According to r2SCAN on HSE06 geometries, a defect pair of Al-site Hf and O-site N in sapphire (alumina) (charge +1, spin 1/2, about C1 symmetry, nucleus: Al with 5 O at 1.81 to 2.04 Å and 1 N at 1.93 Å, 1.93 Å from the atom with the most spin) (remark: the sign means little, as η is near 1) has a ²⁷Al CQ of 4.21 MHz. According to PBEsol on HSE06 geometries, a defect pair of Al-site Be and Al-site Hf in aluminum nitride (charge -1, spin 1/2, about C1 symmetry, nucleus: Al with 4 N at 1.87 to 1.90 Å, 5.36 Å from the atom with the most spin) has a ²⁷Al CQ of 2.24 MHz and a N↑ − N↓ in the atom's Voronoi cell of 0.008 electrons.